isolated neutral As–Br atom pair, lowest electronic state found, relative to the separate atoms by scalar-relativistic ωB97M-V (remark: not checked against measurements) -> V(r = 0.25 Å) 11672.5 eV, V(r = 0.3 Å) 7523.6 eV, V(r = 0.35 Å) 5026.1 eV, V(r = 0.4 Å) 3516.8 eV, V(r = 0.45 Å) 2509.7 eV, V(r = 0.5 Å) 1833.1 eV
methylated amorphous SiO2 with 2.8 Si-CH3/nm² and 1.4 OH/nm² (model of SiOCH), reaction [C5H9O2]* + Ru(tmm)(CO)3 → [C5H9O2]Ru(tmm)(CO)2* + CO (Ru(tmm)(CO)3 = tricarbonyl(trimethylenemethane)ruthenium) at a full inhibitor layer of pivalic acid (bound by tBuCOOH + OH* → C5H9O2* + H2O; 0.7 per nm²), 1.45 nm² cell, gas at 10 Pa by transition-state theory on r2SCAN+rVV10 (remark: not checked against measurements; an unconfirmed saddle; one patch of a glass that a learned potential made; the slab may have a lower form; with estimated vibrations) -> log10 of the net rate per site in s⁻¹ at 150 °C, for this reaction in the absence of competing ones -20.7, log10 of the net rate per site in s⁻¹ at 250 °C, for this reaction in the absence of competing ones -16.9, log10 of the net rate per site in s⁻¹ at 350 °C, for this reaction in the absence of competing ones -14.2
fcc Al(111) / Si-terminated fluorite CoSi2(111) junction, listed from the bottom up, matched at 7:4 surface cells, strained by up to 0.3%, each crystal's close-packed rows turned from the last one's by 19° by PBEsol (remark: the same calculation in r2SCAN missed its lab check; an idealized interface) -> W_ad of the Al/CoSi2 interface with Al below 1.99 J m-2
SOCl2 adsorbed on bare cubic TaN(100), distorted, coverage 0.65 per nm², reacted: split into SO (on Ta) and 2 × Cl (on Ta), 2 S-Cl bonds opened by rev-vdW-DF2 (remark: distant slab atoms move, so it may depend on the cell's size; the thin slab distorts; the surface is metastable, as it has a lower form) -> closest bonding distance of adsorbate O to surface Ta 1.97 Å
Ge-Si bond breaking by F⁻(aq) in SiGe modeled as a Ge(SiH3)2F-SiH3 cluster, 3 further explicit waters, etchant at 1 mol/L, direct path with no adduct by ωB97M-V/C-PCM//B3LYP-D4 (remark: this method missed its lab check; ωB97M-V's barriers for Ge and SiGe are far above those from measured etch rates) -> Gibbs free energy barrier at 25 °C (largest rise from the reactants or any preceding minimum) 138.6 kJ mol⁻¹, base-10 logarithm of the per-bond Eyring rate in s⁻¹ at 25 °C and an etchant concentration of 1 mol L⁻¹ -11.5
SiF3* → SiF2* + F* step on the Si-terminated RhSi(011) slab (MnP prototype, axes b < a < c) by r2SCAN+rVV10//rev-vdW-DF2 (remark: not checked against measurements) -> energy of reaction with all species adsorbed separately -0.34 eV
w-Ga0.75Sc0.25N:Gd with Gd at 16.7% of cation sites, stress-free, one quasi-random Ga28Sc12Gd8N48 cell, single domain by r²SCAN (remark: not checked against measurements) -> piezoelectric tensor component e33 2.00 C/m2, piezoelectric tensor component e31 -0.55 C/m2, piezoelectric tensor component e15 -0.27 C/m2, e31,f piezoelectric coefficient of a substrate-clamped film -1.74 C/m2
dissociative electron capture by gaseous CH2FCH2F to form atomic fluorine and CH2FCH2⁻ (a loose cluster of fragments), parent molecule: 1,2-difluoroethane by B2GP-PLYP-D3(BJ)//ωB97X-D3(BJ) (remark: not checked against measurements) -> 0 K thermochemical threshold energy 2.85 eV
Se_ad on free-standing ML 2H-WSe2 at 4% tensile biaxial strain by dielectric-dependent range-separated hybrid r2SCAN -> preferred charge state when the Fermi level lies at the middle of the band gap 0.00 e, only thermodynamically stable charge state 0.00 e
gas-phase reaction CH2CHCHO → CH2CHCO + H by CCSD(T)//PBE0-D3(BJ) -> enthalpy of reaction at 298 K 380.6 kJ mol⁻¹
gas-phase dissociative electron attachment e⁻ + IrCp(CO)(PH3) → IrCp(CO)⁻ + PH3 by r2SCAN-D4//ωB97X-D3(BJ) (remark: not checked against measurements) -> 0 K thermochemical threshold energy 0.84 eV
aqueous cleavage of the Hf-O bond of Hf(OH)3-OTi(OH)3 (a cluster model of doped or mixed HfO2) by F⁻, 3 further explicit waters, etchant at 1 mol/L, a path on which the metal first binds the new group by PBE0-D3(BJ)/SMD//B3LYP-D4 (remark: this method missed its lab check; includes the metal's uptake of water; the metal may hold too few waters; forms with a further bridge, which can be much lower, were left out) -> complexation free energy at 25 °C (reactant complex minus separated reactants) -44.2 kJ mol⁻¹, first transition-state free energy referenced to the reactants at infinite separation (hafnium–fluorine bond formation, 25 °C) -2.1 kJ mol⁻¹, ΔG(INT1) at 25 °C relative to separated reactants (scissile bond intact, incoming non-water ligand coordinated to the metal) -62.4 kJ mol⁻¹, ΔG‡(TS2, H transfer) measured from the separated reactants at 25 °C -15.7 kJ mol⁻¹, ΔG(separated reactants → Int2) at 25 °C, with the bond still intact and a new ligand other than water on the metal -42.5 kJ mol⁻¹, free energy of the third transition state (Hf-O bond breaking) with respect to the isolated reactants at 25 °C -7.3 kJ mol⁻¹